DFT results

When a single P-for-Sc substitution 4.9 Å under the mixed Al–Sc termination of Al3Sc(111) (relaxed P position: off-site) is calculated with rev-vdW-DF2, the P height above the topmost atoms of the clean surface is -4.24 Å, the off-center displacement of P is 1.03 Å, the distance from the phosphorus atom to its nearest aluminum neighbor is 2.40 Å, the AIM atomic charge q_P is -2.19 e and the maximal displacement magnitude among host atoms is 0.20 Å.
We ran r2SCAN+rVV10 on initially bare amorphous Al2O3, after adsorbing 7.2 HCl per nm² (1.11 nm² cell) (remark: a rebuilt layer, which a real surface needn't reach; one patch of a glass that a learned potential made) and found that its pre-modification mean Bader charge of surface Al that becomes bonded to 1 added Cl is 2.59 e, its mean net atomic charge (Bader) after modification, surface Al with 1 added Cl neighbors is 2.58 e, its mean d(Al–O) of intact back bonds, pre-modification, surface Al receiving 1 added Cl is 1.815 Å and its average backbond length to O after the modification for surface Al bound to 1 of the added Cl (intact backbonds only) is 1.858 Å.
We ran r2SCAN+rVV10 on Al0.67Sc0.33N, layered hexagonal, buckling suppressed by constraint, cation-site dopants Mg (8.33%) and Ti (8.33%) (unstressed, disorder represented by a single Al24Sc16Ti4Mg4N48 quasirandom cell) (remark: not checked against measurements) and found that its relative energy with respect to the wurtzite phase is 17.8 meV per formula unit.
We ran r2SCAN+rVV10 on single titanium adatom on suspended monolayer PtSe2 (1T polytype) without defects (at the top of the penetration barrier) and found that its normal distance to the central plane of the 2D layer is 1.05 Å, its Bader effective charge of Ti, positive for electron loss is 1.63 e, its μ_Ti (Hirshfeld) is 0.00 μB, its total magnetization is 0 μB, its minimum Ti–Se distance is 2.42 Å and its minimum Ti–Pt distance is 2.48 Å.
When the band of the Ge-Cl stretch of Cl bonded to Ge (one mode per cell) at the reacting site after the step HfCl4 → HfCl3* + Cl* on bare Ge(100), with buckled dimers (p(2×2)) (1.3 nm² cell) is calculated with GGA-PBEsol (remark: the product may have lower forms), the harmonic frequency is 359 1/cm.
When HexSH adsorbed on bare RuO2(110) (coverage 0.85 per nm², reacted: split into C6H13S (on Ru) and H (on O), 1 S-H bond opened) is calculated with vdW-DF2 (remark: the same calculation in r2SCAN+rVV10 missed its lab check; other products may be lower), the reactive adsorption energy E_ads vs. gas-phase adsorbate (more negative = stronger binding) is -2.39 eV.
When adsorbed Ru(cyclo-C(CHCH3)CHCHCHCHCH) on the (10-11) facet of ruthenium is calculated with rev-vdW-DF2, the sum of net atomic Bader charges over the adsorbate is -0.48 e, the work function shift on adsorption at 1 adsorbate per 0.93 nm² is -1.20 eV and the ω_max of the adsorbate (harmonic) is 3073 1/cm.
We ran r2SCAN on HSE06 geometries on substitutional iron on the hafnium site in monoclinic hafnium dioxide (charge +1, spin 5/2, about C1 symmetry, nucleus: O with 3 Hf at 2.04 to 2.17 Å, 4.01 Å from the atom with the most spin) (remark: in a test radical the isotropic part was over 25% off the all-electron value) and found that its ¹⁷O isotropic hyperfine coupling constant is -2.56 MHz and its electron–nuclear dipolar coupling constant T for ¹⁷O (A∥ = A_iso + 2T) is -2.18 MHz.
We ran rev-vdW-DF2 on *AlH(CH3)2I → *AlH(CH3)2 + *I on Al3Ta(110) (Al-terminated) (remark: the barrier may be too low, as DFT didn't follow the whole path) and found that its d(Al–I) at the transition state for the bond being cleaved is 3.54 Å, its absolute value of the transition-state imaginary frequency, frozen slab is 46 1/cm, its Bader charge on the adsorbate in the transition state (net) is -1.16 e and its ΔZPE‡ (forward) is -0.03 eV.
When dichlorobis(cyclopentadienyl)hafnium adsorbed on a full inhibitor layer of (dimethylamino)trimethylsilane (bound by SiMe3(NMe2) + H* → SiC3H9* + C2H7N; 2.8 per nm²), less one molecule per cell, on amorphous SiO2 surface with an OH density of 4.1 nm⁻² (1.45 nm² supercell) is calculated with rev-vdW-DF2//r2SCAN+rVV10 (remark: not checked against measurements; one patch of a glass that a learned potential made; the slab has a lower form), the non-dissociative adsorption energy (negative if bound) is -0.76 eV.
We ran HSE06-D3(BJ)//r2SCAN+rVV10 on the reaction O-H* + Ru(tmm)(CO)3 → O-Ru(CO)3(tmm·H)* (Ru(tmm)(CO)3 = tricarbonyl(trimethylenemethane)ruthenium) at a full inhibitor layer of (dimethylamino)trimethylsilane (bound by SiMe3(NMe2) + H* → SiC3H9* + C2H7N; 2.8 per nm²), less one molecule per cell, on native copper oxide modeled as Cu2O(100) with 5.6 bridging OH nm⁻² (1.43 nm² supercell) (remark: not checked against measurements) and found that its ETS − E(separated reactants) is 0.67 eV, its activation barrier from the adsorbed state is 1.49 eV, its ETS(inhibited) − ETS(uninhibited), each at its best site is 0.36 eV and its reaction energy before product desorption, relative to the separated reactants is 0.19 eV.
When dissociative electron ionisation of an isolated SiHClBr molecule giving neutral SiClBr, H⁺ and 2 outgoing electrons is calculated with CCSD(T)//ωB97X-D3(BJ) (remark: not checked against measurements), the thermochemical onset at 0 K is 15.60 eV.
When Ca substituting for Al at an intrinsic stacking fault (ISF) on (111) in aluminium arsenide (space group F-43m, cubic) (charge state -1) is calculated with r²SCAN (remark: not checked against measurements), the dopant segregation energy at the site closest to the fault plane, taken from the side of the polar fault with the lower dopant energy, negative values meaning segregation is favored is -0.132 eV.
We ran r²SCAN on H at an interstitial site in amorphous In-Ga-Zn oxide (In:Ga:Zn = 2:1:1 at. ratio) (q = -1, H–Zn = 1.69 and 1.78 Å, nearest O at 2.55 Å from H) (remark: a learned potential made the glass; this method's wavenumbers just missed their lab check) and found that its highest harmonic vibrational frequency of H is 1334 1/cm and its QTAIM charge of H is -0.43 e.
When O-site N in amorphous In-Ga mixed oxide ([In]:[Ga] = 1:1) (Ga–O bond distances of 1.85, 1.88 and 2.04 Å at this oxygen site before the defect is introduced) is calculated with HSE (remark: a learned potential made the glass; not checked against measurements, and a related check on crystals missed; the RPA puts such levels lower in energy; one site in one model), the (+/-) defect level below the bottom of the conduction band is 0.45 eV.
When the gas-phase dissociative electron attachment e⁻ + Nb(NtBu)(OH) → Nb(OH) + NtBu⁻ is calculated with PBE0-D3(BJ)//ωB97X-D3(BJ) (remark: not checked against measurements; a ground state's spin is unsure), the thermochemical onset at 0 K is 4.94 eV.
We ran HSE06 (partly with r2SCAN force constants) + T-matrix and Boltzmann transport on interstitial Al in C (space group Fd-3m) (charge +2, 1 unpaired electron, no free-carrier scattering, 1e20 defects/cm³) (remark: the same calculation in r2SCAN missed its lab check on dopants that give free carriers; leaves out scattering by the defect's spin or reorientation; from a small supercell, whose images affect the defect strongly) and found that its phononic thermal conductivity kph at 200 K is 1370 W m⁻¹ K⁻¹, its phononic thermal conductivity kph at 400 K is 489 W m⁻¹ K⁻¹ and its phononic thermal conductivity kph at 600 K is 391 W m⁻¹ K⁻¹.
When the gas-phase dissociation SO(OH)2⁺ → SO(OH)⁺ + OH (parent molecule: sulfurous acid) is calculated with ωB97M-V//ωB97X-D3(BJ) (remark: not checked against measurements), the dissociation energy (T = 0 K) is 1.56 eV.
We ran r²SCAN on a free-standing 0.57 nm diameter [010] nanowire of Ni2Si (space group Pnma) (9 atoms per repeat, as Ni6Si3, 300 K, current along the wire) (remark: not checked against measurements; another spin state competes) and found that its Sharvin conductance is 2.58 G₀, its ballistic conductance per unit cross-sectional area is 0.771 ×10¹⁵ S/m², its ballistic conductance per unit area relative to bulk is 1.18 and its σ/σ_bulk (same constant τ) is 0.803.
We ran HSE on substitutional cobalt on the hafnium site in ordered Hf0.5Zr0.5O2 (space group Pc, monoclinic) (alloy with ordered site occupancies, energetically preferred defect structure taken separately for each charge) (remark: not checked against measurements) and found that its relaxation volume in charge state -2 with the Fermi level at the valence band maximum is 2.7 Å3 and its relaxation volume for q = -2, EF at the CBM is -0.8 Å3.
When an In atom (neighbours O at 2.11, 2.15, 2.18, 2.29 and 2.55 Å; nearest metal In at 2.83 Å; 4.73 Å from the defect) with the most spin in its sphere at an O vacancy holding one H (charge 0; as H on metal; the missing O was bonded to 1 In, 1 Ga and 1 Zn; nearest metals Zn at 1.4 Å, Ga at 2.0 Å, In at 3.0 Å, In at 3.2 Å and Ga at 3.3 Å) in a-InGaZnO4 model prepared by cooling at 270 K/ps is calculated with HSE06 on r2SCAN geometries (remark: not checked against measurements; a learned potential made the glass; it may ionize in a larger cell; this method's Ga and In couplings were 30 to 70% too small in two measured radicals; the isotropic part lacks core polarization; this form is never the stable one in HSE06), the ¹¹⁵In hyperfine tensor average (Axx + Ayy + Azz)/3 is 3361 MHz, the ¹¹⁵In hyperfine coupling tensor principal component (smallest in magnitude) is 3281 MHz, the ¹¹⁵In A-tensor principal value (middle by absolute value) is 3284 MHz and the largest-magnitude principal value of the ¹¹⁵In hyperfine tensor is 3519 MHz.
When a threefold-coordinated Ga with a dangling bond, bonded to two As and one O, near the interface of Al2O3 on the cation-terminated In0.5Ga0.5As(001) surface (0.5 Å into the In0.5Ga0.5As from interface 2, the lower cation-terminated (001) face of In0.5Ga0.5As against Al2O3, total charge 0, reaction: Ga• + H2O → Ga-OH + H) is calculated with r²SCAN (remark: one path at one site in one model; the released atom ends up bonded, not free; the reactants have a lower arrangement; the products have a lower arrangement; only H's modes are counted; not checked against measurements), the zero-point energy of the transition state minus that of the reactant state, with hydrogen is -0.229 eV, the ΔE_ZPE‡ (forward, D) is -0.162 eV, the zero-point energy correction to the reverse barrier for hydrogen is -0.060 eV, the ZPE(transition state) − ZPE(final state) for deuterium is -0.042 eV, the ZPE(final state) − ZPE(initial state), H isotope is -0.170 eV and the reaction ZPE change, products minus reactants, with D is -0.120 eV.
We ran PBEsol (partly with r2SCAN force constants) + T-matrix and Boltzmann transport on substitutional iron on the aluminum site in wurtzite aluminium nitride (neutral defect with 5 unpaired electrons, directionally averaged) (remark: the same calculation in r2SCAN missed its lab check; leaves out scattering by the defect's spin or reorientation) and found that its κL at 300 K with 1 × 10¹⁷ defects/cm³ is 312 W m⁻¹ K⁻¹, its phononic thermal conductivity at 300 K with 1 × 10¹⁸ defects per cubic centimeter is 308 W m⁻¹ K⁻¹, its κ_lat(300 K) at a defect concentration of 1×10¹⁹ cm⁻³ is 279 W m⁻¹ K⁻¹, its lattice thermal conductivity at 300 K for a defect concentration of 1 × 10²⁰ cm⁻³ is 178 W m⁻¹ K⁻¹ and its phonon thermal conductivity at 300 K and a defect density of 1 × 10²¹ cm⁻³ is 72.8 W m⁻¹ K⁻¹.
When B (interstitial) at the C54-TiSi2 (113) twin GB (2.79 solute atoms per nm², with a the shortest axis and c the longest) is calculated with r²SCAN, the shortest B–Si interatomic distance is 2.00 Å, the shortest B–Ti interatomic distance is 2.40 Å, the Bader partial charge on the B solute is -2.07 e and the increase in normal expansion over the pure, solute-free grain boundary is 0.02 Å.